Simulation summary

r2SCAN + SOC gives SrMg2Pd (Cmcm) (r2SCAN structure, axes a < c < b) a ballistic conductance per area (across the (001) plane) of 0.555 ×10¹⁵ S/m², a ballistic conductance per area (across the (100) plane) of 0.444 ×10¹⁵ S/m², a ballistic conductance per area (across the (010) plane) of 0.299 ×10¹⁵ S/m², a ballistic conductance per area (across the (110) plane) of 0.454 ×10¹⁵ S/m², a ballistic conductance per area (across the (101) plane) of 0.503 ×10¹⁵ S/m² and a ballistic conductance per area (across the (011) plane) of 0.504 ×10¹⁵ S/m².
HSE06 ΔSCF on r2SCAN+rVV10 geometries gives a C atom (in C6H16NSi; bonded to 3 H and C; one of 4 alike) of reacted SiH3(NiPr2) (split into C6H16NSi (on Al and O) and H (on Al)) on clean α-Al₂O₃(0001) slab (0.73 nm⁻² coverage) (remark: its lab check passed, but had no case like this; other products may be lower) a core-level C 1s binding energy (from the vacuum level of the adsorbate-free surface, calibrated to one measured line) of 289.99 eV.
transition-state theory on rev-vdW-DF2//r2SCAN+rVV10 gives MoCl5 adsorbed on a full inhibitor layer of trimethoxy(propyl)silane (bound by Si(nPr)(OMe)3 → SiC5H13O2* + CH2O* + ½ H2; 2.0 per nm²), less one molecule per cell, on clean molybdenum (110) surface (surface cell area 1.54 nm²) (remark: not checked against measurements; its electronic state is in doubt; with estimated vibrations) a Arrhenius activation energy of molecular desorption (400 °C) of 6.60 eV, a log10 of the rate constant of molecular desorption in s⁻¹ (250 °C) of -45.6, a log10 of the rate constant of molecular desorption in s⁻¹ (400 °C) of -31.4 and a log10 of the rate constant of molecular desorption in s⁻¹ (550 °C) of -22.4.
r2SCAN predicts that gallium on the nitrogen site in GaN (N↑ − N↓ equivalent to 1 μB at q = +3 and 2 μB at q = +2, higher-lying local minimum at q = +2) (remark: one charge is never the lowest (negative U); a lower electronic state was found; one vibration describes it poorly; the carrier changes its orbital on the way; from an extrapolated curve; such barriers missed their lab check, and real ones can be far lower) has a classical capture barrier from the configuration-coordinate curves (electron capture at charge +3) of 0.18 eV.